tetragonal SrPt2CuGa (I-4m2), (100) facet, 8.3 Å thin film by HISS => mean density of states in a window of roughly ±0.2 eV centred on EF 0.329 states/eV per atom
trigonal Lu2SnCl2 (P-3m1), 2D slab, 2L by HSE06+D3(BJ) => mean density of states in a window of roughly ±0.2 eV centred on EF 0.114 states/eV per atom
cubic MgHfNiZn (F-43m) by HISS+SOC => mean density of states in a window of roughly ±0.2 eV centred on EF 0.404 states/eV per atom, average band velocity magnitude at EF 5.462 10⁵ m/s
ScZrTi2P2 (I4mm), (100) surface, 7.3 Å film by r²SCAN => mean density of states in a window of roughly ±0.2 eV centred on EF 0.935 states/eV per atom